DFT results

Calculations on a bilayer of HfSSe (S-Hf-Se from the bottom) on HfSSe (Se-Hf-S from the bottom) midway between AcB CbA and AcB AcB stacking (sites lettered from the bottom, anions in capitals) with r2SCAN+rVV10 (remark: not checked against measurements) yield an energy above the AcB CbA stacking of 3.09 meV per unit cell and a vertical distance between the nearest atomic planes of adjacent layers of 3.173 Å.